Calculated properties

Crystal	Symmetry	Case	Method	Remark	Density of states N(E) averaged over approximately EF ± 0.2 eV [states/eV per atom]
trigonal Ge2Ga2Te5	No. 164	+0.8% biaxial strain in the (0001) plane	rSCAN	doubtful	0.334